Computed values

## tetragonal ScTiMn₂ (P4/mmm, #123)
PET-OMat-S (machine-learned potential) results
shear modulus (Hill average): 48.68 GPa
Young's modulus (Hill average): 126.2 GPa
elastic constant C11: 164.2 GPa
elastic constant C12: 60.82 GPa
elastic constant C13: 77.87 GPa
elastic constant C33: 167.9 GPa

## cubic CoNiAl₂ (Fm3̄m, #225)
SCAN results
volume: 12 Å³/atom

## Ag5Cu2Au (Amm2)
TM results
density of states within about 0.4 eV of the Fermi level: 0.277 states/eV per atom

## hexagonal CsCdCO₃H (P6̄m2, #187)
vdW-DF-cx results
remark: doubtful
hole mass (harmonic mean over directions): 3.810 m_e

## rhombohedral W₅Al₂C₃ (R3̄m, #166), -4.5% biaxial strain in the (11-20) plane
PET-MAD-S 1.6 (machine-learned potential) results
energy relative to the unstrained cell: 74.81 meV/atom
mean in-plane stress, positive in tension: -21.03 GPa

## orthorhombic HfS₃ (Cmcm, #63)
r²SCAN results
hole mass (harmonic mean over directions): 0.923 m_e

## monoclinic C₃Br₅AuClN (P2₁/m, #11)
HSE06+D3 results
remark: doubtful: the cell's symmetry or starting geometry may have kept it from a lower structure
volume: 27 Å³/atom

## orthorhombic Ag₂InF₅ (Cmcm, #63), -1% biaxial strain in the (010) plane
r²SCAN results
volume: 17 Å³/atom

## orthorhombic Pd₂Pt₄Ge₃ (Amm2, #38), -1% uniaxial strain along [010]
r²SCAN results
lattice constant a: 3.624 Å
lattice constant b: 11.53 Å
lattice constant c: 6.609 Å
density: 14.57 g/cm³
mean distance to the nearest neighbour: 2.504 Å
shortest distance from Ge to its first shell of neighbours: 2.443 Å

## orthorhombic Ti₃Ni₄Ge₂Si₂ (Immm, #71)
WC results
remark: doubtful: it includes the strain energy of another functional's geometry
formation energy: -0.8 eV/atom

## triclinic C₆H₆Cl₂N₂O (P1̄, #2)
rVV10 results
hole mass (harmonic mean over directions): 3.048 m_e
shear modulus (Hill average): 5.64 GPa
Young's modulus (Hill average): 15.18 GPa
Poisson's ratio (Hill average): 0.346

## triclinic Sb₄Ta₂O₁₁ (P1̄, #2)
r²SCANh results
computed band gap: 3.7 eV